Hf2Ta2CN3 (P-3m1, no. 164), (11-20)-oriented surface, 6.1 Å film; DFT-PBEsol; surface energy σ 3.00 J/m2
CaZnP (C2/m, no. 12), (001)-oriented surface, 18.8 Å film; DFT-PBEsol; surface energy σ 0.54 J/m2
Ti5Se4 (I4/m, no. 87), (101)-oriented surface, 9.7 Å film; DFT-HSE06 (remark: doubtful: it includes the strain energy of another functional's geometry); surface energy σ 1.39 J/m2
TiCu2Al4 (R3m), (11-20) surface, 7.0 Å film; PET-OMAD-S (machine-learned potential); surface energy σ 1.42 J/m2
NiAgAl3 (R3m, no. 160), (11-20)-oriented surface, 4.2 Å film; DFT-r2SCAN (remark: doubtful: the cells may differ in a second way, such as a distortion that only some of them made, so their differences needn't come from the stated change); surface energy σ 1.24 J/m2
Ca4YSe5 (I4/mmm), (110) surface, 11.6 Å film; r2SCAN+D3(BJ) (remark: doubtful: it includes the strain energy of another functional's geometry); surface energy σ 0.63 J/m2
Ta2Nb2Ru (I4/mmm, no. 139), (101)-oriented surface, 9.4 Å film; DFT-HSE06 (remark: doubtful: it includes the strain energy of another functional's geometry); surface energy σ 2.97 J/m2
VWGe4 (P4/mmm, no. 123), (110)-oriented surface, 4.6 Å film; DFT-PBEsol; surface energy σ 1.73 J/m2